formula, symmetry, theory, result
Hf2NbAg, P4/mmm, r2SCAN, (ρλ)_max (worst transport axis) 13.2 ×10⁻¹⁶ Ω m²
MnPd7Te2, I4/mmm, r2SCAN, (ρλ)_max (worst transport axis) 18.1 ×10⁻¹⁶ Ω m²; current spin polarisation P 27 %
La3Mg3Ga8, Immm, r2SCAN, (ρλ)_max (worst transport axis) 35.8 ×10⁻¹⁶ Ω m²
EuAu, Pnma, r2SCAN, (ρλ)_max (worst transport axis) 24.8 ×10⁻¹⁶ Ω m²; current spin polarisation P -17 %